clean Pt(111), one impact of a neutral 4 eV Xe atom, target at 0 K, bombarded at 45° to the normal, line of incidence 1.69 and 0.41 Å from two Pt atoms in the top surface plane, when the incident particle experiences the largest force
functional: RPBE on r2SCAN geometries
remark: not checked against measurements; one trajectory, not a mean
E_pot relative to the resting slab plus the isolated projectile: 2.08 eV

zinc-blende gallium(III) arsenide, Ga-on-As antisite defect, charge -1, spin 1/2, about C3v symmetry, nucleus: As with 4 Ga at 2.45 to 2.46 Å, 8.09 Å from the atom with the most spin, mean of 3 alike
functional: hybrid DFT (HSE06)
⁷⁵As nuclear quadrupole coupling constant: 2.96 MHz
quadrupolar asymmetry parameter ηQ: 0.60
local spin population from Voronoi analysis: 0.015 electrons
site-projected net spin of s character (PAW sphere): 0.001 electrons
local p-channel spin population (PAW-sphere projection): 0.008 electrons

La-Ta co-doped m-Hf₀.₅Zr₀.₅O₂ (P21/c), 6.25 cat% La and 6.25 cat% Ta, fully relaxed, single Hf₁₄Zr₁₄La₂Ta₂O₆₄ SQS
functional: hybrid DFT (HSE06)
remark: not checked against measurements
mean optical dielectric constant: 4.41

ion-pair production in the gas phase (e + InH₃(NH₃) → InH₂(NH₃)⁺ + H⁻ + e)
functional: B2GP-PLYP-D3(BJ)//ωB97X-D3(BJ)
remark: not checked against measurements
thermochemical threshold at 0 K: 8.14 eV

clean Ru(0001), HfI4 adsorbed on a full inhibitor layer of acetic acid (bound by AcOH → C2H3O2* + ½ H2; 7.6 per nm²), in-plane cell area 1.57 nm²
functional: r2SCAN+rVV10
remark: not checked against measurements
molecular E_ads, negative for exothermic adsorption: -0.48 eV

molybdenum in Im-3m, bound vacancy–bromine pair, nearest neighbors of Br: 14 Mo
functional: DFT (r2SCAN)
Br vibrational energy ħω (lowest of three modes, frozen host lattice): 11 meV
Br LVM energy (middle of 3 modes, fixed host): 11 meV
energy of the highest of the three local vibrational modes of Br in a frozen host lattice: 11 meV

amorphous In-Zn-O with In:Zn = 1:3, O atom (bonded to 4 Zn; 3.85 Å from the defect) at interstitial H (charge -1; as a hydroxyl; nearest metals In at 2.3 Å, Zn at 2.4 Å, Zn at 2.6 Å, In at 2.7 Å and Zn at 2.7 Å)
functional: HSE06 on r2SCAN geometries
remark: such values missed their lab check; a learned potential made the glass; it may ionize in a larger cell; metals trap two of the electrons, and in HSE06 such forms are almost never as stable as charge +1
oxygen-17 quadrupolar coupling C_Q: -2.27 MHz

gas-phase reaction B(NMe2)2 → B(NMe2) + NMe2
functional: a collision-limit estimate on ωB97M-V//PBE0-D3(BJ)
remark: not checked against measurements
upper bound on log10(k∞/s⁻¹) at 200 °C: -15.1
upper bound on log10(k∞/s⁻¹) at 300 °C: -9.2
upper bound on log10(k∞/s⁻¹) at 400 °C: -5.0

gas-phase dissociative electron attachment e⁻ + SiF(OMe) → Si(OMe) + F⁻
functional: B2GP-PLYP-D3(BJ)//ωB97X-D3(BJ)
remark: not checked against measurements
thermochemical threshold at 0 K: 3.10 eV

C in Fd-3m, Pd on C's site
functional: DD-RSH-CAM
r_min(Pd–C), charge state q = +2: 1.83 angstrom
Pd off-site displacement, q = +2: 0.03 angstrom
r_min(Pd–C), charge state q = +1: 1.84 angstrom
Pd off-site displacement, q = +1: 0.10 angstrom
r_min(Pd–C), charge state q = 0: 1.81 angstrom
Pd off-site displacement, q = 0: 0.24 angstrom

gaseous Al(CF3), name: (trifluoromethyl)aluminium
functional: ωB97M-V//ωB97X-D3(BJ)
remark: not checked against measurements
electron affinity (vertical): 0.42 eV
adiabatic EA: 0.51 eV
VDE of the anion: 0.55 eV

the aqueous cleavage of the Si-N bond of Si(OH)2-NH in the ring Si(OH)2NH(SiH2NH) (a cluster model of silicon nitride) by HF, 3 further explicit waters, etchant at 1 mol/L, direct path with no adduct
functional: r2SCAN-D4/SMD//B3LYP-D4
remark: this method missed its lab check; the change with temperature is unreliable; ωB97M-V's Si-N barriers are far below those from measured etch rates
log10(k_Eyring/s⁻¹) per bond at 80 °C with 1 mol/L etchant: 4.7

tetragonal (P42/nmc) HfO2 with Lu on 6.25% of the cation sites and Ta on 6.25% of the cation sites, stress-free, one quasi-random Hf28Lu2Ta2O64 cell
functional: DFT (r2SCAN)
remark: the same calculation in r2SCAN+rVV10 missed its lab check; the tetragonal cell is distorted, and is tetragonal only on average
relative energy (polar Pca2_1 phase = 0): 63.9 meV per formula unit

slab of Si₀.₅Ge₀.₅(100)-(2×1) with each dimer atom capped by a single H and HCl subsequently added at an areal density of 0.8 nm⁻², recoil ejection of Cl from the surface, 1.22 nm² slab at 0 K, outermost Cl launched along the outward normal, 1 bond to substrate Si
functional: HSE06 on r2SCAN geometries
remark: not checked against measurements
rigid dissociation energy for loss of neutral Cl (no atoms relaxed): 4.17 eV

N on O's site in amorphous In-Ga-Zn oxide (In:Ga:Zn = 4:1:1), mean over sites
functional: HISS
remark: a learned potential made the glass; not checked against measurements, and a related check on crystals missed; only 7 of 14 sites gave a value; the sites that gave a value needn't be typical
energy of reaction of ½N₂ with the oxygen vacancy of charge 0 to give a filled site of charge -1 (Fermi level at the bottom of the conduction band, negative if energetically favourable): 0.43 eV

gaseous Rh(allyl)2, name: bis(allyl)rhodium
functional: binary-encounter-Bethe (BEB) theory on Hartree-Fock orbitals with an ωB97M-V threshold
remark: not checked against measurements; its ionization threshold is unsure; Hartree-Fock's electronic state may differ from DFT's
electron-impact ionisation rate coefficient for Maxwellian electrons at kT = 2 eV: 8.6e-16 m³/s
electron-impact ionisation rate coefficient for Maxwellian electrons at kT = 3 eV: 5.4e-15 m³/s
electron-impact ionisation rate coefficient for Maxwellian electrons at kT = 5 eV: 3e-14 m³/s
electron-impact ionisation rate coefficient for Maxwellian electrons at kT = 10 eV: 1.4e-13 m³/s